Simulation summary

| compound | symmetry | system | functional | remark | largest on-site spin moment [Bohr magnetons] |
|---|---|---|---|---|---|
| Pr2Ni2O3N | Fmmm | - | HSE | doubtful | 1.903 |
| Zn2SiO4 phase II | - | Mo substitutional on Zn, 1/16 substitution | HSE | doubtful: two programs disagree under PBEsol | 2.417 |
| MnNaCl3 | R-3 | - | r²SCAN | - | 4.574 |
| MnK2Cl4Br2 | I4/mmm | - | r²SCAN | - | 3.063 |